crystal	space group	functional	surface energy [J/m²]
TcFe<sub>12</sub> (10-11) surface	R-3	r2SCAN meta-GGA	2.72